tantalum manganese boride TaMnB4 [P6/mmm] by hybrid DFT (HSE06) → electronic density of states near the Fermi level (within about 0.4 eV) 0.196 states/eV per atom, largest local spin magnetic moment μ_spin 3.111 μ_B
CaZn2Sn2 intermetallic [P4/nmm], neutral Zn vacancy (VZn) (5-fold site), supercell size: 30 atoms by DFT (LDA) → electronic density of states near the Fermi level (within about 0.4 eV) 0.278 states/eV per atom